First-principles data

With DFT-PBE, we obtain for In₂Ga₂AlAs₅ in R3m (remark: without LO-TO splitting) a highest zone-center phonon of 349 cm⁻¹. Calculations on Sb₄SSe₂Te₃ in Cm with PBE+D3(BJ) (remark: without LO-TO splitting) yield a highest zone-center phonon of 212 cm⁻¹. With PET-OMat-S (machine-learned potential), we obtain for Y₂Ni₂BiSb in R3m (remark: without LO-TO splitting) a highest zone-center phonon of 191 cm⁻¹. Calculations on CoPtAuCu in Pmm2 with SevenNet-0 (machine-learned potential) (remark: without LO-TO splitting) yield a highest zone-center phonon of 169 cm⁻¹. With PET-OMat-S (machine-learned potential), we obtain for SnSiC2 in P3m1 (remark: without LO-TO splitting) a highest zone-center phonon of 826 cm⁻¹. With EAM (force field), we obtain for Fe₃Ni₂ in C2/m (remark: without LO-TO splitting) a highest zone-center phonon of 300 cm⁻¹. With DFT-PBEsol, we obtain for MgCdZnO₃ in P3m1 (remark: without LO-TO splitting) a highest zone-center phonon of 525 cm⁻¹. Calculations on CdGeCl₆ in R3 with PBE+D3(BJ) (remark: without LO-TO splitting) yield a highest zone-center phonon of 295 cm⁻¹. Calculations on Cd2HgZn2S5 in R3m with DFT-PBE (remark: without LO-TO splitting) yield a highest zone-center phonon of 317 cm⁻¹. Calculations on HfTiN₂ in P6̄m2 with DFT-PBEsol (remark: without LO-TO splitting) yield a highest zone-center phonon of 690 cm⁻¹. With SevenNet-0 (machine-learned potential), we obtain for NbMo₂ in P3̄m1 (remark: without LO-TO splitting) a highest zone-center phonon of 155 cm⁻¹. Calculations on Au₄O₃S₃ in C2 with MACE-MPA-0 (machine-learned potential) (remark: without LO-TO splitting) yield a highest zone-center phonon of 416 cm⁻¹. With DFT-PBE, we obtain for KYC4 in C2/m (remark: without LO-TO splitting) a highest zone-center phonon of 1863 cm⁻¹. Calculations on Nb3Al8 in C2/m with PET-OMat-S (machine-learned potential) (remark: without LO-TO splitting) yield a highest zone-center phonon of 343 cm⁻¹. Calculations on PdAuSn6Bi2 in P2 with PET-MAD-S 1.6 (machine-learned potential) (remark: without LO-TO splitting) yield a highest zone-center phonon of 138 cm⁻¹. Calculations on AgCuAl in P3m1 with PET-MAD-S 1.6 (machine-learned potential) (remark: without LO-TO splitting) yield a highest zone-center phonon of 298 cm⁻¹. Calculations on Sb₂Cl₃I₃ in P31m with PBE+D3(BJ) (remark: without LO-TO splitting) yield a highest zone-center phonon of 211 cm⁻¹. Calculations on Ti₃HfCN₃ in R3m with DFT-PBE (remark: without LO-TO splitting) yield a highest zone-center phonon of 658 cm⁻¹. With PET-OMat-S (machine-learned potential), we obtain for HfZr₂CN₂ in P3̄m1 (remark: without LO-TO splitting) a highest zone-center phonon of 589 cm⁻¹. Calculations on WRuO4 in Cmmm with PET-MAD-S 1.6 (machine-learned potential) (remark: without LO-TO splitting) yield a highest zone-center phonon of 718 cm⁻¹. Calculations on Cu₃In₂AlO₆ in C2/m with DFT-PBEsol (remark: without LO-TO splitting) yield a highest zone-center phonon of 726 cm⁻¹. With DFT-PBEsol, we obtain for Pb3SSeTe in I4mm (remark: without LO-TO splitting) a highest zone-center phonon of 181 cm⁻¹. With PET-OMat-S (machine-learned potential), we obtain for Fe₄Ni in C2/m (remark: without LO-TO splitting) a highest zone-center phonon of 292 cm⁻¹. With PET-MAD-S 1.6 (machine-learned potential), we obtain for Pb₅S₄Se in C2/m (remark: without LO-TO splitting) a highest zone-center phonon of 215 cm⁻¹.